Crystal; Symmetry; Case; Theory; Remark; Density of states within about 0.4 eV of the Fermi level [states/eV per atom]
TiNb2Mo; #225; Sn dopant on a Nb site (SnNb), 1 of 32 replaced; PBEsol; -; 1.282
NbAu2; #191; Zr dopant on a Nb site (ZrNb), 1 of 9 replaced; r2SCAN+D3(BJ); -; 0.320
ordered NbWS0.5Te3.5; #156; -; rVV10; -; 0.531
YRhSb; #216; Sc dopant on an Y site (ScY), 1 of 8 replaced; vdW-DF2; -; 0.926
TaWC; #164; neutral vacancy on the Ta sublattice (VTa) (site 1 of 2), supercell of 48 atoms; r2SCAN; -; 0.391
Yb3InC; #221; Sn dopant on an In site (SnIn), 1 of 8 replaced; r2SCAN; doubtful; 5.454
ordered Ag2Te0.5Se2.5; #87; -; r2SCAN; -; 0.482
Sr2Pd5Au5; #47; Ag dopant on an Au site (AgAu) (12-fold site), 1 of 10 replaced; r2SCAN; -; 0.400
Ta2W4Mo; Cm; neutral Mo-on-Ta antisite (next to 1 Mo, 2 Ta and 5 W), 28-atom cell; HSE06; -; 0.337
BaMg6Ga4; P-6m2; neutral Mg-on-Ga antisite (9-fold site), 33-atom cell; HSE12s; -; 0.297
TiPt9Cu2; P4/mmm; neutral Cu vacancy, 48-atom cell; r2SCAN+SOC; -; 0.846
LaIrGe; #194; neutral vacancy on the Ge sublattice (VGe), supercell of 24 atoms; HSE06; -; 0.616
Ti2Ni2Zn3; R-3m; Pt substituting for Ni, 1 in 8; optPBE-vdW; -; 0.531
Y2TaPt4Ge3; #21; In dopant on a Ge site (InGe) (5-fold site), 1 of 9 replaced; PBEsol; -; 0.587
Y3PdCu2; #123; neutral vacancy on the Cu sublattice (VCu), supercell of 24 atoms; rMS-RPBEl; -; 0.745
SrCa2Ga2; P4/mbm; La substituting for Sr, 1 in 6; MS1; -; 0.761